{"formula": "cubic CdF2(111) slab", "xc": "r²SCAN", "adsorption energy of NH3 by the try's functional [eV]": -0.89}